HfZrO4 (P21), Ba on Zr's site, an ordered alloy
functional: HSE06
remark: this charge state isn't settled
distance from the Ba atom to its nearest neighbour, O (charge -2): 2.32 Å
displacement of the Ba atom from the lattice site (charge -2): 0.16 Å